First-principles data

Q: What does r²SCAN give for O vacancy in the vicinity of the a-InGaZnO4/a-SiO2 interface (model no. 2) (1.2 Å into the amorphous InGaZnO4 from interface 1, total charge 0, reaction: the O vacancy + H2 → 2 H on its cations) (remark: one path at one site in one model; the products have a lower arrangement; not checked against measurements)?
A: The activation energy of the reverse reaction is 0.80 eV and the energy change of the reaction (products minus reactants) is 0.29 eV.

Q: What does LAK on r2SCAN geometries give for 3C-SiC (F-43m) with P on 1.56% of the Si sites (7.6×10²⁰ cm⁻³) (periodic array of neutral dopants, at the undoped r2SCAN lattice, no spin-orbit coupling) (remark: the same calculation in HSE06 missed its lab check)?
A: The theoretical band-gap change ΔEg for jellium electron doping of the pure host to the same carrier concentration is -0.025 eV, the optical mass of the pristine host at the same free-electron density with compensating jellium is 0.350 m_e and the bare free-carrier plasmon energy of the impurity-free host with the same number of added electrons in jellium is 1.72 eV.

Q: What does LAK on r2SCAN geometries give for an O atom (bonded to 2 In and 2 Zn; 3.71 Å from the defect) at interstitial H (charge -1; as a hydroxyl; nearest metals Ga at 2.4 Å, In at 2.5 Å, Zn at 2.6 Å, In at 2.7 Å and Zn at 2.7 Å) in amorphous InGaZnO4 (cooled at 270 K/ps) (remark: such values missed their lab check; a learned potential made the glass; it may ionize in a larger cell; metals trap two of the electrons, and in HSE06 such forms are almost never as stable as charge +1; includes a lasting rearrangement of the glass)?
A: The NQCC C_Q for ¹⁷O is -2.79 MHz.

Q: What does PBE0-D3(BJ)//ωB97X-D3(BJ) give for the gas-phase dissociation CuCp2 → CuCp + Cp (remark: not checked against measurements)?
A: The BDE at 0 K is 2.09 eV.